First-principles data

Q: What does r²SCAN+rVV10 give for a shorted capacitor of polar (Pca21) Hf0.5Zr0.5O2 (001) between Mo(110) electrodes (8 cation planes thick, ordered alloy, bcc Mo strained to fit the film, abrupt single-domain model, polarization counted from cubic fluorite, with Ti in place of the metal of the electrode's first plane at its top interface, polarized toward the top interface) (remark: not checked against measurements; a band edge is near the Fermi level in r2SCAN+rVV10, so carriers may spill into the film)?
A: The out-of-plane electric field E$_{film}$ (negative if opposed to the polarization P) is -6.5 MV/cm.

Task: estimate the RPBE on r²SCAN+rVV10 geometries result for a short-circuited MoN(0001)/ZrO$_2$(001)/MoN(0001) capacitor with a polar Pca2_1 film and N-terminated electrodes (8 cation layers thick, NiAs-type MoN strained to match the film, abrupt interfaces, single domain, polarization referenced to cubic fluorite) (remark: not checked against measurements; the electrode is strained by up to 7.6%; an electrode reconstructed).
Answer: out-of-plane electric field E$_{film}$ (negative if opposed to the polarization P) 9.5 MV/cm

Q: What does TASK on r²SCAN+rVV10 geometries give for a shorted capacitor of wurtzite Al0.67Sc0.33N (0001) between Ru(0001) electrodes (8 cation planes thick, ordered alloy with zigzag chains of the rarer cation, hcp Ru strained to fit the film, abrupt single-domain model, with 1 N added for each outermost cation at its top interface, polarized toward the top interface) (remark: not checked against measurements)?
A: The out-of-plane electric field E$_{film}$ (negative if opposed to the polarization P) is 2.8 MV/cm.

Task: estimate the TASK on r²SCAN+rVV10 geometries result for (001)-oriented tetragonal P4mm PbTiO$_3$ sandwiched between SrO-terminated SrRuO$_3$(001) (bottom) and Ag(001) (top), with the electrodes shorted (17 cation planes ending in TiO$_2$, cubic perovskite SrRuO$_3$ and fcc Ag electrodes coherently matched to the film, abrupt single-domain model, P pointing from the top interface toward the bottom) (remark: not checked against measurements; the top electrode is strained by up to 5.0%; sensitive to the k-mesh; carriers spilled into the film in r2SCAN+rVV10, so barriers and fields reflect a pinned band edge, not the interface).
Answer: out-of-plane electric field E$_{film}$ (negative if opposed to the polarization P) -4.4 MV/cm

Q: What does LDA on r²SCAN+rVV10 geometries give for (001)-oriented polar orthorhombic HfO$_2$ (space group Pca2_1) between short-circuited (110)-oriented tungsten electrodes (8 cation planes thick, bcc W strained to fit the film, abrupt single-domain model, polarization counted from cubic fluorite, with 1/2 O removed for each outermost cation at its top interface, polarized toward the top interface) (remark: not checked against measurements)?
A: The out-of-plane electric field E$_{film}$ (negative if opposed to the polarization P) is -1.2 MV/cm.

Task: estimate the RPBE on r²SCAN+rVV10 geometries result for ferroelectric orthorhombic (Pca2_1) Hf$_{0.5}$Zr$_{0.5}$O$_2$(111) sandwiched between short-circuited Pt(111) electrodes (6 cation planes thick, ordered alloy, fcc Pt strained to fit the film, abrupt single-domain model, polarization counted from cubic fluorite, with La in place of all the outermost cations and 1/2 O removed for each outermost cation at its top interface, polarized toward the top interface) (remark: not checked against measurements; an electrode reconstructed).
Answer: out-of-plane electric field E$_{film}$ (negative if opposed to the polarization P) 3.5 MV/cm

Q: What does TASK on r²SCAN+rVV10 geometries give for a shorted capacitor of polar (Pca21) ZrO2 (001) between Ti-ended TiN(111) electrodes (8 cation planes thick, rock-salt TiN strained to fit the film, abrupt single-domain model, polarization counted from cubic fluorite, with 1/2 O removed and 1/2 F added for each outermost cation at its top interface, polarized away from the top interface) (remark: not checked against measurements; a band edge is near the Fermi level in r2SCAN+rVV10, so carriers may spill into the film)?
A: The out-of-plane electric field E$_{film}$ (negative if opposed to the polarization P) is -4.4 MV/cm.

Task: estimate the r²SCAN+rVV10 result for a shorted capacitor of polar (Pca21) Hf0.5Zr0.5O2 (001) between RuAl(110) electrodes (8 cation planes thick, ordered alloy, CsCl-type RuAl strained to fit the film, abrupt single-domain model, polarization counted from cubic fluorite, with 1/2 O added and 1/2 H added for each outermost cation at its top interface, polarized toward the top interface) (remark: not checked against measurements).
Answer: out-of-plane electric field E$_{film}$ (negative if opposed to the polarization P) 1.2 MV/cm

Q: What does PBEsol on r²SCAN+rVV10 geometries give for a short-circuited Rh(111)/wurtzite Zn$_{0.67}$Mg$_{0.33}$O(0001)/Rh(111) capacitor (single-domain ordered-alloy slab with 8 cation planes, minority cations forming zigzag chains, fcc rhodium strained to fit the slab, atomically abrupt interfaces) (remark: not checked against measurements; a band edge is near the Fermi level in r2SCAN+rVV10, so carriers may spill into the film)?
A: The out-of-plane electric field E$_{film}$ (negative if opposed to the polarization P) is 3.1 MV/cm.

Task: estimate the LDA on r²SCAN+rVV10 geometries result for a shorted capacitor of tetragonal (P4mm) BaTiO3 (001) between Pt(001) electrodes (17 cation planes thick, ending in BaO, fcc Pt strained to fit the film, abrupt single-domain model, with Pb in place of all the outermost cations at its top interface, polarized away from the top interface) (remark: not checked against measurements).
Answer: out-of-plane electric field E$_{film}$ (negative if opposed to the polarization P) 0.7 MV/cm

Q: What does r²SCAN+rVV10 give for a shorted KNbO$_3$-based FeCAP (P4mm phase, (001) orientation) with Au(001) electrodes (16-cation-layer film, bottom/top termination NbO$_2$/KO, fcc-Au strained to the film lattice, abrupt monodomain model, upward polarization obtained by spontaneous switching of the downward state) (remark: not checked against measurements; sensitive to the k-mesh; a band edge is near the Fermi level in r2SCAN+rVV10, so carriers may spill into the film)?
A: The out-of-plane electric field E$_{film}$ (negative if opposed to the polarization P) is 4.2 MV/cm.

Task: estimate the TASK on r²SCAN+rVV10 geometries result for (111)-oriented polar orthorhombic HfO$_2$ (space group Pca2_1) between short-circuited (0001)-oriented ruthenium electrodes (6 cation planes thick, hcp Ru strained to fit the film, abrupt single-domain model, polarization counted from cubic fluorite, with 1 O added for each outermost cation at its top interface, polarized toward the top interface) (remark: not checked against measurements).
Answer: out-of-plane electric field E$_{film}$ (negative if opposed to the polarization P) 6.9 MV/cm

Q: What does r²SCAN+rVV10 give for a shorted capacitor of wurtzite AlN (0001) on Pt(111) and under Ti-ended TiN(111) (8 cation planes thick, fcc Pt and rock-salt TiN strained to fit the film, abrupt single-domain model, polarized away from the top interface) (remark: not checked against measurements)?
A: The out-of-plane electric field E$_{film}$ (negative if opposed to the polarization P) is 7.8 MV/cm.

Task: estimate the r²SCAN+rVV10 result for a shorted capacitor of wurtzite Al0.67Sc0.33N (0001) between Mo(110) electrodes (8 cation planes thick, ordered alloy with zigzag chains of the rarer cation, bcc Mo strained to fit the film, abrupt single-domain model, with Al in place of the metal of the electrode's first plane at its top interface, polarized toward the top interface) (remark: not checked against measurements; an electrode reconstructed).
Answer: out-of-plane electric field E$_{film}$ (negative if opposed to the polarization P) 1.9 MV/cm

Task: estimate the LDA on r²SCAN+rVV10 geometries result for a shorted PbTiO$_3$-based FeCAP (P4mm phase, (001) orientation) with Cu(001) electrodes (17-cation-plane film with TiO$_2$ termination, fcc Cu electrodes coherently strained to the film, sharp interfaces, single domain) (remark: not checked against measurements; the electrode is strained by up to 8.7%; carriers spilled into the film in r2SCAN+rVV10, so barriers and fields reflect a pinned band edge, not the interface).
Answer: out-of-plane electric field E$_{film}$ (negative if opposed to the polarization P) -2.7 MV/cm

Task: estimate the LDA on r²SCAN+rVV10 geometries result for a metal-ferroelectric-metal stack of (001)-oriented Pca2_1 HfO$_2$ and Co-terminated CoSi$_2$(001) at zero bias (8 cation planes in the film, lattice mismatch taken up by straining the CaF2-type CoSi$_2$, sharp-interface monodomain model, polarization relative to the cubic fluorite parent) (remark: not checked against measurements; the electrode is strained by up to 5.6%).
Answer: out-of-plane electric field E$_{film}$ (negative if opposed to the polarization P) 8.7 MV/cm

Q: What does r²SCAN+rVV10 give for (001)-oriented tetragonal P4mm PbTiO$_3$ sandwiched between SrO-terminated SrRuO$_3$(001) (bottom) and Ir(001) (top), with the electrodes shorted (17 cation planes ending in TiO$_2$, cubic perovskite SrRuO$_3$ and fcc Ir electrodes coherently matched to the film, abrupt single-domain model, P pointing from the top interface toward the bottom) (remark: not checked against measurements; carriers spilled into the film in r2SCAN+rVV10, so barriers and fields reflect a pinned band edge, not the interface)?
A: The out-of-plane electric field E$_{film}$ (negative if opposed to the polarization P) is -2.8 MV/cm.

Task: estimate the TASK on r²SCAN+rVV10 geometries result for (001)-oriented polar orthorhombic ZrO$_2$ (space group Pca2_1) between short-circuited (110)-oriented tungsten electrodes (8 cation planes thick, bcc W strained to fit the film, abrupt single-domain model, polarization counted from cubic fluorite, with 1/2 O removed for each outermost cation at its top interface, polarized toward the top interface) (remark: not checked against measurements).
Answer: out-of-plane electric field E$_{film}$ (negative if opposed to the polarization P) -1.2 MV/cm

Task: estimate the LDA on r²SCAN+rVV10 geometries result for a short-circuited RuO$_2$(100)/Hf$_{0.5}$Zr$_{0.5}$O$_2$(001)/RuO$_2$(100) capacitor with a polar Pca2_1 film and O-terminated electrodes (8 cation planes thick, ordered alloy, rutile RuO2 strained to fit the film, abrupt single-domain model, polarization counted from cubic fluorite, with 1/2 O removed and 1/2 F added for each outermost cation at its top interface, polarized toward the top interface) (remark: not checked against measurements; an electrode reconstructed).
Answer: out-of-plane electric field E$_{film}$ (negative if opposed to the polarization P) -7.0 MV/cm

Q: What does PBEsol on r²SCAN+rVV10 geometries give for a shorted capacitor of wurtzite Ga0.67Sc0.33N (0001) between N-ended HfN(111) electrodes (8 cation planes thick, ordered alloy with zigzag chains of the rarer cation, rock-salt HfN strained to fit the film, abrupt single-domain model) (remark: not checked against measurements; an electrode reconstructed)?
A: The out-of-plane electric field E$_{film}$ (negative if opposed to the polarization P) is -7.9 MV/cm.

Task: estimate the TASK on r²SCAN+rVV10 geometries result for a short-circuited Pt(111)/wurtzite AlN(0001)/Pt(111) capacitor (8 cation planes thick, fcc Pt strained to fit the film, single domain, with 1/3 O added for each outermost cation at its top interface, polarized toward the top interface) (remark: not checked against measurements; an electrode reconstructed; an interface reacted).
Answer: out-of-plane electric field E$_{film}$ (negative if opposed to the polarization P) -8.4 MV/cm

Task: estimate the PBEsol on r²SCAN+rVV10 geometries result for a short-circuited Pt(111)/wurtzite Al$_{0.67}$Sc$_{0.33}$N(0001)/Pt(111) capacitor (8 cation planes, ordered alloy with zigzag chains of the minority cation, fcc Pt strained to the film, abrupt single-domain model, first metal plane of the top electrode replaced by W, polarization pointing toward the top interface) (remark: not checked against measurements; an electrode reconstructed).
Answer: out-of-plane electric field E$_{film}$ (negative if opposed to the polarization P) -1.4 MV/cm

Task: estimate the RPBE on r²SCAN+rVV10 geometries result for a shorted capacitor of wurtzite AlN (0001) between HfN(110) electrodes (8 cation planes thick, rock-salt HfN strained to fit the film, abrupt single-domain model) (remark: not checked against measurements).
Answer: out-of-plane electric field E$_{film}$ (negative if opposed to the polarization P) -5.8 MV/cm

Task: estimate the LDA on r²SCAN+rVV10 geometries result for a short-circuited TiN(111)/Hf$_{0.5}$Zr$_{0.5}$O$_2$(001)/TiN(111) capacitor with a polar Pca2_1 film and N-terminated electrodes (cation-ordered monodomain film of 8 cation layers, rocksalt TiN electrodes strained to the film lattice, sharp interfaces, P relative to cubic fluorite) (remark: not checked against measurements; an electrode reconstructed).
Answer: out-of-plane electric field E$_{film}$ (negative if opposed to the polarization P) 8.3 MV/cm

Q: What does PBEsol on r²SCAN+rVV10 geometries give for (001)-oriented tetragonal P4mm PbTiO$_3$ sandwiched between SrO-terminated SrRuO$_3$(001) (bottom) and Au(001) (top), with the electrodes shorted (17 cation planes ending in TiO$_2$, cubic perovskite SrRuO$_3$ and fcc Au electrodes coherently matched to the film, abrupt single-domain model, P pointing from the top interface toward the bottom) (remark: not checked against measurements; the top electrode is strained by up to 5.7%; sensitive to the k-mesh; carriers spilled into the film in r2SCAN+rVV10, so barriers and fields reflect a pinned band edge, not the interface)?
A: The out-of-plane electric field E$_{film}$ (negative if opposed to the polarization P) is -3.5 MV/cm.

Q: What does r²SCAN+rVV10 give for a short-circuited CoAl(001)/Zn$_{0.67}$Mg$_{0.33}$O(0001)/CoAl(001) capacitor with a wurtzite film and Al-terminated electrodes (t = 8 cation planes, ordered alloy with the scarcer cation in zigzag chains, CoAl (CsCl structure) with in-plane lattice set to the film's, uniformly polarized) (remark: not checked against measurements; an interface reacted; sensitive to the k-mesh; carriers spilled into the film in r2SCAN+rVV10, so barriers and fields reflect a pinned band edge, not the interface)?
A: The out-of-plane electric field E$_{film}$ (negative if opposed to the polarization P) is -0.9 MV/cm.

Q: What does TASK on r²SCAN+rVV10 geometries give for a short-circuited TiN(111)/Al$_{0.67}$Sc$_{0.33}$N(0001)/TiN(111) capacitor with a wurtzite film and Ti-terminated electrodes (8 cation planes thick, ordered alloy with zigzag chains of the rarer cation, rock-salt TiN strained to fit the film, abrupt single-domain model, with Al in place of all the outermost cations at its top interface, polarized away from the top interface) (remark: not checked against measurements; the electrode is strained by up to 5.6%)?
A: The out-of-plane electric field E$_{film}$ (negative if opposed to the polarization P) is 6.4 MV/cm.

Task: estimate the RPBE on r²SCAN+rVV10 geometries result for a shorted capacitor of polar (Pca21) Hf0.5Zr0.5O2 (001) between O-ended IrO2(100) electrodes (8 cation planes thick, ordered alloy, rutile IrO2 strained to fit the film, abrupt single-domain model, polarization counted from cubic fluorite, with 1/2 O removed for each outermost cation at its top interface, polarized toward the top interface) (remark: not checked against measurements; an electrode reconstructed; the film became distorted at an interface).
Answer: out-of-plane electric field E$_{film}$ (negative if opposed to the polarization P) -9.7 MV/cm

Q: What does r²SCAN+rVV10 give for a RhAl(110)/Pca2_1-Hf$_{0.5}$Zr$_{0.5}$O$_2$(001)/RhAl(110) heterostructure under short-circuit boundary conditions (monodomain ordered-alloy ferroelectric 8 cation layers thick, CsCl-type RhAl constrained to its in-plane lattice, abrupt interfaces, polarization with respect to Fm-3m fluorite) (remark: not checked against measurements)?
A: The out-of-plane electric field E$_{film}$ (negative if opposed to the polarization P) is 4.0 MV/cm.

Q: What does r²SCAN+rVV10 give for (001)-oriented polar orthorhombic Hf$_{0.5}$Zr$_{0.5}$O$_2$ (space group Pca2_1) between short-circuited (110)-oriented tungsten electrodes (bcc tungsten constrained to the film's in-plane cell, ordered alloy 8 cationic layers thick, one domain, sharp interfaces, 1/6 surplus oxygen per outer-layer cation on the top-electrode side, polarization defined against cubic fluorite and pointing away from that side) (remark: not checked against measurements)?
A: The out-of-plane electric field E$_{film}$ (negative if opposed to the polarization P) is 2.6 MV/cm.

Task: estimate the PBEsol on r²SCAN+rVV10 geometries result for a shorted capacitor of wurtzite AlN (0001) between Pd(001) electrodes (8 cation planes thick, fcc Pd strained to fit the film, abrupt single-domain model) (remark: not checked against measurements).
Answer: out-of-plane electric field E$_{film}$ (negative if opposed to the polarization P) -2.6 MV/cm

Task: estimate the r²SCAN+rVV10 result for a shorted capacitor of polar (Pca21) Hf0.5Zr0.5O2 (001) between Au(110) electrodes (8 cation planes thick, ordered alloy, fcc Au strained to fit the film, abrupt single-domain model, polarization counted from cubic fluorite) (remark: not checked against measurements; the electrode is strained by up to 6.0%; an electrode reconstructed).
Answer: out-of-plane electric field E$_{film}$ (negative if opposed to the polarization P) 0.5 MV/cm